DFT results

Ti segregant at the Al-terminated Ir(111)/α-Al₂O₃(0001) coincidence interface, one solute per 0.77 nm² of interface, lattice-matched at 3:1 surface cells with a 30° twist, mismatch strain of -1.1% and -1.1% taken up by Al₂O₃ by r2SCAN (remark: not checked against measurements; an idealized interface, with no sites tried inside the Al2O3; the cell's two interfaces act on each other across the thin layer) => energy change on moving the solute from a substitutional site in bulk Ir to the most stable segregation site -0.57 eV
indium at the Σ5 (210)[001] symmetric tilt grain boundary in fcc iridium, solute coverage of one atom per 0.83 nm² by RPBE (remark: the same calculation in r2SCAN missed its lab check) => energy change on moving the solute from a substitutional site in bulk Ir to the most stable segregation site -1.14 eV